Computed values

At the hybrid DFT (HSE06) level, a Mn(Zr) center in ordered Hf0.5Zr0.5O2 in Cmmm (remark: less sure for a partly filled d or f shell; the carriers may be the host's own; a charge may not be stable; the host's gap may be too narrow; this method missed its lab check) shows an ε(+1/0) − E_v of 0.48 eV and a donor ionization energy (+1/0) of 4.87 eV.
At the r2SCAN with HSE06 band edges level, an Ag(Mg) center in ordered Mg0.5Zn0.5O in Pmc2_1 (alloy with an ordered atomic arrangement) (remark: less sure for a partly filled d or f shell; the host's gap may be too narrow; this method missed its lab check) shows an ε(+1/0) − E_v of 1.08 eV, a donor ionization energy (+1/0) of 2.78 eV, an acceptor ionization energy (0/-1) of 1.99 eV and an E_c − ε(0/-1) of 1.88 eV.
According to hybrid DFT (HSE06), a Tc(Zr) center in baddeleyite (zirconium oxide) (overall spin moment 2 μB when the defect charge is +1, 3 μB when it is 0) has an ε(+1/0) − E_v of 1.94 eV and a donor ionization energy (+1/0) of 3.35 eV.
According to DD-RSH-CAM, Be on Ga's site in alpha-Ga2O3 in R-3c (remark: a charge may not be stable; the carriers may be the host's own; the host's gap may be too wide; this method missed its lab check) has an ε(+3/+2) − E_v of 1.70 eV and an E_c − ε(+3/+2) of 4.20 eV.
At the HSE06 + a hydrogenic model with r2SCAN's band mass level, a Mg(Bi) center in BiSbTe3 in P2/m (alloy with an ordered atomic arrangement) (remark: an unsure finite-size correction; spin-orbit coupling matters here, and is left out; this method missed its lab check) shows an acceptor ionization energy (0/-1) of 0.00 eV and an E_c − ε(0/-1) of 0.63 eV.
According to r2SCAN with HSE06 band edges, a Mn(i) center in rutile germanium oxide in P4_2/mnm (remark: a lower state may be missing; less sure for a partly filled d or f shell; an unsure finite-size correction; the host's gap may be too narrow) has an ε(+4/+3) − E_v of 0.90 eV, an E_c − ε(+4/+3) of 2.85 eV, an ε(+3/+2) − E_v of 2.49 eV and an E_c − ε(+3/+2) of 1.27 eV.
At the dielectric-dependent range-separated hybrid r2SCAN level, Ta on W's site in free-standing monolayer WSe2 (2H) under 4% biaxial tension (remark: a charge is only barely stable; such values missed their lab check) shows an ε(+1/0) − E_v of 0.04 eV, a donor ionization energy (+1/0) of 1.92 eV and a charge-state transition energy E(+1/0) on the absolute vacuum scale of -5.81 eV.
At the r2SCAN with HSE06 band edges level, interstitial Pd in zinc-blende ZnS in F-43m (remark: a lower state may be missing; less sure for a partly filled d or f shell; the host's gap may be too narrow) shows an ε(+1/0) − E_v of 0.93 eV and a donor ionization energy (+1/0) of 2.45 eV.
At the hybrid DFT (HSE06) level, a Rh(Mg) center in ordered Mg0.25Zn0.75Se in P-43m (alloy with an ordered atomic arrangement) (remark: less sure for a partly filled d or f shell; the host's gap may be too narrow) shows an ε(+1/0) − E_v of 0.45 eV, a donor ionization energy (+1/0) of 2.19 eV, an acceptor ionization energy (0/-1) of 2.07 eV and an E_c − ε(0/-1) of 0.57 eV.
At the DD-r2SCAN level, P on Se's site in zinc-blende ZnSe in F-43m (in its lowest form at each charge) (remark: not checked against measurements) shows an ε(+1/0) − E_v of 0.24 eV, a pressure coefficient of the energy separation from the VBM up to the (+1/0) level of -118 meV/GPa and a rate of change with pressure of E_C − E_T for the (+1/0) level of 188 meV/GPa.
At the hybrid DFT (HSE06) level, a Sb(Zn) center in zinc-blende ZnTe (minimum-energy configuration at every charge state) (remark: not checked against measurements) shows an ε(+2/+1) − E_v of 0.11 eV, a pressure coefficient of the energy separation from the VBM up to the (+2/+1) level of -15 meV/GPa and a rate of change with pressure of E_C − E_T for the (+2/+1) level of 124 meV/GPa.
According to DD-r2SCAN, B on Ga's site next to Zn on Ga's site in wurtzite GaN in P63mc (in its lowest form at each charge) (remark: not checked against measurements) has an acceptor ionization energy (0/-1) of 0.88 eV, a pressure coefficient of the energy separation from the VBM up to the (0/-1) level of -40 meV/GPa and a rate of change with pressure of E_C − E_T for the (0/-1) level of 78 meV/GPa.
At the HISS level, a Hg(Al) center in α-aluminium oxide (overall spin moment 1 μB when the defect charge is +2, 2 μB when it is +1) (remark: this method missed its lab check) shows an ε(+2/+1) − E_v of 0.69 eV and an E_c − ε(+2/+1) of 8.76 eV.
According to DD-RSH-CAM, a Pt(Cd) center in cubic cadmium(II) sulfide in F-43m (remark: spin-orbit coupling matters here, and is left out; less sure for a partly filled d or f shell) has an ε(+1/0) − E_v of 1.11 eV, a donor ionization energy (+1/0) of 1.57 eV, an acceptor ionization energy (0/-1) of 2.15 eV and an E_c − ε(0/-1) of 0.53 eV.
At the DD-RSH-CAM level, a Ta(i) center in Bi3SbTe6 in R-3m (alloy with an ordered atomic arrangement) (remark: a lower state may be missing; spin-orbit coupling matters here, and is left out; less sure for a partly filled d or f shell; a charge may not be stable; an unsure finite-size correction; this method missed its lab check) shows an ε(+5/+3) − E_v of 0.07 eV and an E_c − ε(+5/+3) of 0.50 eV.
According to PBEsol on r2SCAN geometries, W_i in amorphous Ta3N5 (averaged over the lowest-energy site in each cell) (remark: not checked against measurements; a learned potential made the glass; charge or spin leaves the guest in some cells; this method may prefer other sites; an electronic state is unsure) has an ε(+4/+2) − E_v of 1.04 eV.
At the hybrid DFT (HSE06) level, Sc(Al)–Ti(Al) in w-aluminium nitride (minimum-energy configuration at every charge state) (remark: its two charges lie on unlike sites or axes; not checked against measurements) shows an acceptor ionization energy (0/-1) of 4.77 eV, a pressure coefficient of the energy separation from the VBM up to the (0/-1) level of 12 meV/GPa and a rate of change with pressure of E_C − E_T for the (0/-1) level of 31 meV/GPa.
At the hybrid DFT (HSE06) level, a B(O) center in B-tantalum(V) oxide in C2/c (site 8f (2 × Ta, mean bond length 1.92 Å)) (remark: an unsure finite-size correction; the host's gap is unsure) shows an ε(+5/+3) − E_v of 3.57 eV and an E_c − ε(+5/+3) of 1.18 eV.
According to hybrid DFT (HSE06), hafnium-site vanadium in t-hafnium dioxide (remark: less sure for a partly filled d or f shell; the host's gap may be too narrow; this method missed its lab check) has an ε(-1/-2) − E_v of 4.81 eV and an E_c − ε(-1/-2) of 1.53 eV.
According to DFT (r2SCAN), As(Ga)–Mg(Ga) in zinc-blende gallium(III) arsenide (minimum-energy configuration at every charge state) has an ε(+1/0) − E_v of 0.42 eV, a pressure coefficient of the energy separation from the VBM up to the (+1/0) level of 15 meV/GPa and a rate of change with pressure of E_C − E_T for the (+1/0) level of 96 meV/GPa.
According to hybrid DFT (HSE06), a Ge(Sb) center in ordered AlSb0.5As0.5 in P-4m2 (alloy with an ordered atomic arrangement) (remark: not converged with the cell's size; spin-orbit coupling matters here, and is left out; not checked against measurements) has an acceptor ionization energy (0/-1) of 0.22 eV and an E_c − ε(0/-1) of 1.12 eV.
According to DD-RSH-CAM, a Se(N) center in YAl3N4 in Cm (ordered alloy, Wyckoff position 2a, coordinated by 4 Al at an average distance of 2.02 Å) (remark: a less sure level; may be too shallow; this method missed its lab check) has an ε(+1/0) − E_v of 3.91 eV and a donor ionization energy (+1/0) of 0.35 eV.
According to DD-r2SCAN, Si(Ga)–V(In) in indium gallium zinc oxide (InGaZnO4) in P2/m (cation-ordered structure, In site coordinated by 6 O, average distance 2.19 Å, total magnetic moment 2 μB for q = +2 and 1 μB for q = +1) (remark: the same atoms are lower as another defect) has an ε(+2/+1) − E_v of 1.20 eV and an E_c − ε(+2/+1) of 2.89 eV.
At the DD-r2SCAN level, gallium-site vanadium in cubic gallium(III) antimonide (minimum-energy configuration at every charge state) (remark: not checked against measurements) shows an acceptor ionization energy (0/-1) of 0.62 eV, a pressure coefficient of the energy separation from the VBM up to the (0/-1) level of 9 meV/GPa and a rate of change with pressure of E_C − E_T for the (0/-1) level of 136 meV/GPa.